ZnAuCd₂Ba (I4mm) (using the BaMg₂AuZn cell parameters) was studied in r2SCAN meta-GGA, where its (ρλ)_c equals 15.51 10⁻¹⁶ Ω m².
Within DFT (PBEsol), Rh₂SrGe₂ (I4/mmm) is found to have a (ρλ)_c of 15.34 10⁻¹⁶ Ω m².
AuBa₂Si (R3m) was studied in DFT (PBEsol), where its (ρλ)_c equals 41.18 10⁻¹⁶ Ω m² and its Poisson's ratio from the Hill-averaged bulk and shear moduli equals 0.307.
MgInZr₂ (P4/mmm) (using the Zr₂InAl cell parameters) was studied in DFT (PBEsol) (remark: doubtful), where its (ρλ)_c equals 23.04 10⁻¹⁶ Ω m².
Within r2SCAN meta-GGA, MoTi₂Cd (P4/mmm) (using the MgTi₂Mo cell parameters) is found to have a (ρλ)_c of 12.16 10⁻¹⁶ Ω m².
ZrNiSi (P63mc) (on the lattice of TiNiSi) was studied in DFT (PBEsol), where its (ρλ)_c equals 37.05 10⁻¹⁶ Ω m².
Cd₂B (P3̄m1) was studied in DFT (PBEsol), where its (ρλ)_c equals 11.82 10⁻¹⁶ Ω m².
Within r2SCAN meta-GGA, SnCu₃ (I4/mmm) (remark: doubtful: two programs disagree under PBEsol) is found to have a (ρλ)_c of 9.780 10⁻¹⁶ Ω m².
Within DFT (PBEsol), Mo₂ZrB₂ (I4/mmm) is found to have a (ρλ)_c of 12.11 10⁻¹⁶ Ω m².
La3In2Ga (P-3m1) was studied in r2SCAN meta-GGA, where its (ρλ)_c equals 29.90 10⁻¹⁶ Ω m².
Within DFT (PBEsol), In₂AgSrGe (I4mm) is found to have a (ρλ)_c of 80.28 10⁻¹⁶ Ω m².
Al₂Pd₃Y (P6/mmm) was studied in r2SCAN meta-GGA, where its (ρλ)_c equals 6.626 10⁻¹⁶ Ω m².
Within r2SCAN meta-GGA, ZnAu₂AlBa (I4̄m2) is found to have a (ρλ)_c of 34.96 10⁻¹⁶ Ω m².
Within r2SCAN meta-GGA, Co₂La₂I (P6̄m2) is found to have a (ρλ)_c of 984.0 10⁻¹⁶ Ω m².
Within r2SCAN meta-GGA, Ag₂SrP₂ (I4/mmm) is found to have a (ρλ)_c of 20.65 10⁻¹⁶ Ω m².
AuSbSn (P4/nmm) was studied in r2SCAN meta-GGA, where its (ρλ)_c equals 17.33 10⁻¹⁶ Ω m².